{"formula": "MoO2Cl2* → MoOCl2* + O* over Si-terminated Mo3Si(110) in the presence of 3.7 N(CH3)2 per nm²", "case": "surface cell area 1.35 nm²", "xc": "harmonic transition-state theory on RPBE//rev-vdW-DF2", "remark": "the layer rearranges into a higher form than its reference, and a lower one may exist; the search may have missed a lower arrangement of the layer; may be too fast, as any rise to the separated fragments isn't counted", "log10 of the reactive sticking coefficient at 300 °C, neglecting site blocking by the layer": -15.0}
{"formula": "the reaction HI* → H* + I* on Ru(0001) precovered with 3.1 Me-amd per nm²", "case": "1.59 nm² cell, Me-amd: N,N'-dimethylacetamidinate", "xc": "harmonic transition-state theory on rev-vdW-DF2", "remark": "this method missed its lab check on clean surfaces' barriers; any barrier to entering the layer is left out; the saddle is mainly another motion than the bond's breaking", "log10 of the reactive sticking coefficient at 300 °C, neglecting site blocking by the layer": -1.8}
{"formula": "bond cleavage in CH3CH(CH3)OH* to yield CH3CH(CH2)OH* and H* on Rh(111) with an acetylacetonate adlayer of 1.9 ligands nm⁻²", "case": "1.57 nm² cell, acac: acetylacetonate", "xc": "harmonic transition-state theory on r2SCAN+rVV10//rev-vdW-DF2", "remark": "the same calculation in rev-vdW-DF2 missed its lab check on clean surfaces' barriers; any barrier to entering the layer is left out; the slab's lower magnetic state isn't used; may be too fast, as any rise to the separated fragments isn't counted", "log10 of the reactive sticking coefficient at 300 °C, neglecting site blocking by the layer": 0.0}
{"formula": "the reaction SiHI3* → SiHI2* + I* on Si-terminated HfSi(210) (axes b < c < a)", "xc": "harmonic transition-state theory on optB88-vdW//rev-vdW-DF2", "remark": "the same calculation in rev-vdW-DF2 missed its lab check on barriers; it probably has a faster way to split; further bonds break past the saddle", "log10 of the reactive sticking coefficient at 300 °C": 0.0}
{"formula": "surface reaction Mo(PF3)6* → Mo(PF3)5* + PF3* over Si-terminated tetragonal MoSi2(112) pre-covered by 3.6 adsorbed CH3 per square nanometre", "case": "surface cell area 1.65 nm²", "xc": "harmonic transition-state theory on RPBE//rev-vdW-DF2", "remark": "the barrier may be too high, as the path starts above the reactants' lowest state; only an estimate, as no saddle converged; may be too fast, as any rise to the separated fragments isn't counted", "log10 of the reactive sticking coefficient at 300 °C, neglecting site blocking by the layer": -25.3}
{"formula": "the reaction AlI3* → AlI2* + I* on Al/Rh-terminated RhAl(110) precovered with 3.0 PF3 per nm²", "case": "1.01 nm² cell", "xc": "harmonic transition-state theory on rev-vdW-DF2", "remark": "this method missed its lab check on clean surfaces' barriers; the layer rearranges into a higher form than its reference, and a lower one may exist; no saddle, as the path falls straight to the products; may be too fast, as any rise to the separated fragments isn't counted", "log10 of the reactive sticking coefficient at 300 °C, neglecting site blocking by the layer": 0.0}
{"formula": "the reaction Ir(MeCp)(cod)* → Ir(cod)* + (MeCp)* on Ir(211) precovered with 7.7 NH per nm²", "case": "1.82 nm² cell, cod: 1,5-cyclooctadiene", "xc": "harmonic transition-state theory on rev-vdW-DF2", "remark": "this method missed its lab check on clean surfaces' barriers; any barrier to entering the layer is left out; may be too fast, as any rise to the separated fragments isn't counted", "log10 of the reactive sticking coefficient at 300 °C, neglecting site blocking by the layer": -5.8}
{"formula": "reaction NiCp(NO)* → Ni(NO)* + (Cp)* on Ni-terminated δ-Ni2Si(100) (axes b < a < c) precovered with 4.8 I per nm²", "case": "surface cell area 1.05 nm²", "xc": "harmonic transition-state theory on RPBE//rev-vdW-DF2", "remark": "the saddle has no imaginary mode on a rigid slab; may be too fast, as any rise to the separated fragments isn't counted", "log10 of the reactive sticking coefficient at 300 °C, neglecting site blocking by the layer": -20.3}
{"formula": "CH3CH2I* dissociation to C2H5* and I* on the Mo(110) surface with 2.3 preadsorbed EtCp ligands per nm²", "case": "surface cell area 1.75 nm²", "xc": "harmonic transition-state theory on RPBE//rev-vdW-DF2", "remark": "the barrier may be too high, as the path starts above the reactants' lowest state; the barrier may be too low, as DFT didn't follow the whole path; any barrier to entering the layer is left out", "log10 of the reactive sticking coefficient at 300 °C, neglecting site blocking by the layer": -12.7}
{"formula": "reaction Pt(CH3)2(CO)2* → Pt(CH3)(CO)2* + CH3* on Si-terminated PtSi(011) (axes b < a < c) precovered with 17.7 Pt per nm²", "case": "surface cell area 1.58 nm²", "xc": "harmonic transition-state theory on rev-vdW-DF2", "remark": "this method missed its lab check on clean surfaces' barriers; may be too fast, as any rise to the separated fragments isn't counted", "log10 of the reactive sticking coefficient at 300 °C": 0.0}
{"formula": "the reaction SiH2Cl2* → SiHCl2* + H* on Ru/Si-terminated CsCl-type RuSi(110) precovered with 7.2 Cl per nm²", "case": "0.97 nm² cell", "xc": "harmonic transition-state theory on optB88-vdW//rev-vdW-DF2", "remark": "the same calculation in rev-vdW-DF2 missed its lab check on clean surfaces' barriers; the surface itself rearranges", "log10 of the reactive sticking coefficient at 300 °C, neglecting site blocking by the layer": -2.1}
{"formula": "I elimination from adsorbed SiH2I2 to adsorbed SiH2I on Si-terminated TaSi2(10-12) already carrying 6.5 I/nm²", "case": "surface cell area 1.53 nm²", "xc": "harmonic transition-state theory on optB88-vdW//rev-vdW-DF2", "remark": "the same calculation in rev-vdW-DF2 missed its lab check on clean surfaces' barriers; the barrier may be far too high, as the path may not begin at the reactant's lowest pose; the layer rearranges into a higher form than its reference, and a lower one may exist; the search may have missed a lower arrangement of the layer; any barrier to entering the layer is left out", "log10 of the reactive sticking coefficient at 300 °C, neglecting site blocking by the layer": -21.2}
{"formula": "reaction Ni(Me-amd)2* → Ni(CH3NC(CH3)NCH2)(Me-amd)* + H* on Ni/Si-terminated NiSi(111) precovered with 2.6 Si per nm²", "case": "1.54 nm² cell, Me-amd: N,N'-dimethylacetamidinate", "xc": "harmonic transition-state theory on RPBE//rev-vdW-DF2", "remark": "the saddle has no imaginary mode on a rigid slab; DFT didn't follow the whole path; may be too fast, as any rise to the separated fragments isn't counted", "log10 of the reactive sticking coefficient at 300 °C": -14.9}
{"formula": "the reaction SiH2I2* → SiHI2* + H* on Si-terminated C54-TiSi2(111) precovered with 3.9 (Cp) per nm²", "case": "1.82 nm² cell", "xc": "harmonic transition-state theory on RPBE//rev-vdW-DF2", "remark": "the layer has a lower arrangement that the search missed; the layer rearranges into a higher form than its reference, and a lower one may exist; any barrier to entering the layer is left out; only an estimate, as no saddle converged", "log10 of the reactive sticking coefficient at 300 °C, neglecting site blocking by the layer": -25.1}
{"formula": "AlH(CH3)2* → Al(CH3)2* + H* over Al-terminated Al3Ta(110) in the presence of 8.6 CH3 per nm²", "case": "surface cell area 1.4 nm²", "xc": "harmonic transition-state theory on RPBE//rev-vdW-DF2", "remark": "the layer has a lower arrangement that the search missed; the layer rearranges into a higher form than its reference, and a lower one may exist", "log10 of the reactive sticking coefficient at 300 °C, neglecting site blocking by the layer": -28.9}
{"formula": "the reaction Ru(dmbd)(CO)3* → Ru(dmbd)(CO)2* + CO* on Al-terminated RuAl(100) precovered with 1.9 CH3CH(CH2)CH3 per nm²", "case": "1.61 nm² cell, dmbd: 2,3-dimethylbutadiene", "xc": "harmonic transition-state theory on optB88-vdW//rev-vdW-DF2", "remark": "the same calculation in rev-vdW-DF2 missed its lab check on clean surfaces' barriers; the saddle has no imaginary mode on a rigid slab; any barrier to entering the layer is left out; may be too fast, as any rise to the separated fragments isn't counted", "log10 of the reactive sticking coefficient at 300 °C, neglecting site blocking by the layer": 0.0}
{"formula": "Ni(CH2CHCH2)2* → Ni(CH2CHCH2)(CH2CHCH)* + H* over Si-terminated NiSi2(111) in the presence of 5.2 CH2CHCH2 per nm²", "case": "surface cell area 1.15 nm²", "xc": "harmonic transition-state theory on r2SCAN+rVV10//rev-vdW-DF2", "remark": "the same calculation in rev-vdW-DF2 missed its lab check on clean surfaces' barriers; the layer has a lower arrangement that the search missed; the layer rearranges into a higher form than its reference, and a lower one may exist; the search may have missed a lower arrangement of the layer; any barrier to entering the layer is left out; may be too fast, as any rise to the separated fragments isn't counted", "log10 of the reactive sticking coefficient at 300 °C, neglecting site blocking by the layer": -14.5}
{"formula": "decomposition of ScI3* to ScI2* + I* on the Al/Sc termination of Al3Sc(111) in the presence of preadsorbed aluminum (16.4 atoms/nm²)", "case": "surface cell area 1.16 nm²", "xc": "harmonic transition-state theory on optB88-vdW//rev-vdW-DF2", "remark": "the same calculation in rev-vdW-DF2 missed its lab check on clean surfaces' barriers; the barrier may be too high, as the path starts above the reactants' lowest state; the saddle has no imaginary mode on a rigid slab; the surface itself rearranges; the saddle is mainly another motion than the bond's breaking; may be too fast, as any rise to the separated fragments isn't counted", "log10 of the reactive sticking coefficient at 300 °C": 0.0}
{"formula": "the reaction Si2Cl6* → 2 SiCl3* on Si-terminated CoSi2(111) precovered with 2.7 Me-amd per nm²", "case": "1.49 nm² cell, Me-amd: N,N'-dimethylacetamidinate", "xc": "harmonic transition-state theory on RPBE//rev-vdW-DF2", "remark": "the layer has a lower arrangement that the search missed; the barrier may be too low, as DFT didn't follow the whole path; may be too fast, as any rise to the separated fragments isn't counted", "log10 of the reactive sticking coefficient at 300 °C, neglecting site blocking by the layer": -17.5}
{"formula": "dissociation of adsorbed Si2H6 into adsorbed SiH3SiH2 and H on Br-covered, Si-terminated tetragonal WSi2(112) (6.4 Br nm⁻²)", "case": "surface cell area 1.24 nm²", "xc": "harmonic transition-state theory on rev-vdW-DF2", "remark": "this method missed its lab check on clean surfaces' barriers; the layer has a lower arrangement that the search missed; the saddle has no imaginary mode on a rigid slab; the surface itself rearranges; the saddle is mainly another motion than the bond's breaking", "log10 of the reactive sticking coefficient at 300 °C, neglecting site blocking by the layer": -10.4}
{"formula": "NbSi2(10-12) surface reaction NbBr5* → NbBr4* + Br* (Si-terminated slab, 13.7 at./nm² of preadsorbed Si)", "case": "surface cell area 1.53 nm²", "xc": "harmonic transition-state theory on rev-vdW-DF2", "remark": "this method missed its lab check on clean surfaces' barriers; the layer has a lower arrangement that the search missed; the barrier may be too high, as the path starts above the reactants' lowest state; the surface itself rearranges; may be too fast, as any rise to the separated fragments isn't counted", "log10 of the reactive sticking coefficient at 300 °C": 0.0}
{"formula": "reaction Cu(hfac)(cod)* → Cu(cyclo[CCH2CH2CHCHCH2CH2CH])(hfac)* + H* on Al-terminated θ-CuAl2(001) precovered with 1.6 CH3CH(CH2)CH3 per nm²", "case": "1.83 nm² cell, cod: 1,5-cyclooctadiene, hfac: hexafluoroacetylacetonate", "xc": "harmonic transition-state theory on r2SCAN+rVV10//rev-vdW-DF2", "remark": "the same calculation in rev-vdW-DF2 missed its lab check on clean surfaces' barriers; the layer has a lower arrangement that the search missed; the barrier may be too high, as the path starts above the reactants' lowest state; the barrier may be too low, as DFT didn't follow the whole path; may be too fast, as any rise to the separated fragments isn't counted", "log10 of the reactive sticking coefficient at 300 °C, neglecting site blocking by the layer": 0.0}
{"formula": "reaction Si3H8* → SiH3SiH2* + SiH3* on Si-terminated IrSi(011) (axes b < a < c) precovered with 4.4 PF3 per nm²", "case": "surface cell area 1.57 nm²", "xc": "harmonic transition-state theory on RPBE//rev-vdW-DF2", "remark": "further bonds break past the saddle", "log10 of the reactive sticking coefficient at 300 °C, neglecting site blocking by the layer": -35.8}
{"formula": "reaction TiCpCl3* → TiCl3* + (Cp)* on Al-terminated γ-TiAl(110) precovered with 19.0 Ti per nm²", "case": "surface cell area 1.37 nm²", "xc": "harmonic transition-state theory on r2SCAN+rVV10//rev-vdW-DF2", "remark": "the same calculation in rev-vdW-DF2 missed its lab check on clean surfaces' barriers; the barrier may be far too high, as the path may not begin at the reactant's lowest pose; the surface itself rearranges; the layer rearranges into a lower form than its reference; the path may rise further; only an estimate, as no saddle converged; the slab's lower magnetic state isn't used; may be too fast, as any rise to the separated fragments isn't counted", "log10 of the reactive sticking coefficient at 300 °C": 0.0}